Computed values

In the lab, InI3 (monoclinic, P21/c) shows a density of 4.69 g/cm³ (298 K). With optB86b-vdW, we obtain for indium(III) iodide in C2/m a D_calc of 4.37 g cm⁻³ and an energy relative to competing phases of 55 meV/atom. With r2SCAN+rVV10, we obtain for W2CCl2 in R-3m a D_calc of 9.00 g cm⁻³, an energy relative to competing phases of 310 meV/atom and a cohesive energy of 5.77 eV per atom.